Mn2Ni5Ge [P4/mmm], (113) surface / r²SCAN / specific surface energy 1.91 J/m²
Cr₂MnFeAl₂ (110) [P4mm] / r²SCAN / work function Φ 4.70 eV